First-principles data

Calculations on Pt incorporated on the Si sublattice in 4H-SiC (4H polytype, charge -1, spin 3/2, on the hexagonal site of Si, about C3v symmetry, nucleus: Si with 4 C at 1.84 to 1.90 Å, 3.11 Å from the atom with the most spin, mean of 3 alike) with DD-PBE0 on HSE06 geometries (remark: the isotropic part lacks core polarization) yield an isotropic ²⁹Si hyperfine coupling a of -3.84 MHz and an axial ²⁹Si hyperfine coupling b (A∥ = a + 2b) of -0.46 MHz.
With PBEsol on HSE06 geometries, we obtain for S incorporated on the Si sublattice in zinc-blende SiGe (an ordered alloy, charge +1, spin 1/2, about Td symmetry, nucleus: Si with 4 Ge at 2.40 to 2.41 Å, 5.97 Å from the atom with the most spin, mean of 12 alike) (remark: the isotropic part lacks core polarization) an isotropic ²⁹Si hyperfine coupling a of -13.7 MHz and an axial ²⁹Si hyperfine coupling b (A∥ = a + 2b) of -0.62 MHz.
With PBEsol on HSE06 geometries, we obtain for Zn incorporated on the Hf sublattice in hafnon (HfSiO4) (charge -1, spin 1/2, about Cs symmetry, nucleus: Si with 4 O at 1.57 to 1.67 Å, 1.67 Å from the atom with the most spin) (remark: this charge is never the stable one; the isotropic part lacks core polarization) an isotropic ²⁹Si hyperfine coupling a of 22.8 MHz and an axial ²⁹Si hyperfine coupling b (A∥ = a + 2b) of -0.46 MHz.
Calculations on the Sn–Co complex (Sn_Si–Co_i) in Si (charge +1, spin 1, about C2v symmetry, nucleus: Si with 4 Si at 2.35 to 2.39 Å and 1 Co at 2.76 Å, 2.76 Å from the atom with the most spin, mean of 4 alike) with r²SCAN on HSE06 geometries (remark: the isotropic part lacks core polarization) yield an isotropic ²⁹Si hyperfine coupling a of -7.44 MHz and an axial ²⁹Si hyperfine coupling b (A∥ = a + 2b) of -1.23 MHz.
With PBEsol on HSE06 geometries, we obtain for Hg on Si's site in β-Si3N4 in P63/m (charge 0, spin 1, about Cs symmetry, nucleus: Si with 4 N at 1.72 to 1.73 Å, 1.73 Å from the atom with the most spin) (remark: the isotropic part lacks core polarization) an isotropic ²⁹Si hyperfine coupling a of 8.72 MHz and an axial ²⁹Si hyperfine coupling b (A∥ = a + 2b) of -0.32 MHz.
Calculations on Al on Si's site next to Al on Si's site in Si2N2O in Cmc21 (charge -1, spin 1/2, about C1 symmetry, nucleus: Si with 1 O at 1.63 Å and 3 N at 1.71 to 1.73 Å, 4.33 Å from the atom with the most spin) with PBEsol on HSE06 geometries (remark: the isotropic part lacks core polarization) yield an isotropic ²⁹Si hyperfine coupling a of -4.65 MHz and an axial ²⁹Si hyperfine coupling b (A∥ = a + 2b) of -0.62 MHz.
Calculations on the S–F complex (S_O–F_i) in alpha-quartz SiO2 in P3221, trigonal (charge 0, spin 1/2, about C1 symmetry, nucleus: Si with 3 O at 1.60 to 1.61 Å and 1 S at 2.09 Å, 2.09 Å from the atom with the most spin) with HSE06 (remark: the isotropic part lacks core polarization) yield an isotropic ²⁹Si hyperfine coupling a of 27.4 MHz and an axial ²⁹Si hyperfine coupling b (A∥ = a + 2b) of -0.58 MHz.